With vdW-DF2, we obtain for orthorhombic PtAsO2F6 (No. 65) a net magnetic moment μ of 0.10 Bohr magnetons per atom.

Calculations on tetragonal Gd3InO (No. 115) with HSE06 yield a net magnetic moment μ of 0.00 Bohr magnetons per atom.

With LDA+U, we obtain for orthorhombic CoPt3O6 (No. 65) (at p = 8 GPa) (remark: not the ground state) a net magnetic moment μ of 0.30 Bohr magnetons per atom.

With r²SCAN, we obtain for Co3CuAl2 (P4mm) (-1.5% biaxial strain in the (001) plane) a net magnetic moment μ of 0.49 Bohr magnetons per atom.

Calculations on TiVO3 (R3c) with GGA-PBEsol (remark: not the ground state) yield a net magnetic moment μ of 0.27 Bohr magnetons per atom.

With LDA, we obtain for XA-type Mn2FeAl (in the Mn2FeGa lattice) (remark: doubtful) a net magnetic moment μ of 0.29 Bohr magnetons per atom.

With HSE06+D3(BJ), we obtain for trigonal VMoSSe3 (No. 156) (in the TaMoSSe3 lattice) a net magnetic moment μ of 0.17 Bohr magnetons per atom.

With AM05, we obtain for Pt3Ni2Au (P4/mmm) (at 10 GPa) a net magnetic moment μ of 0.34 Bohr magnetons per atom.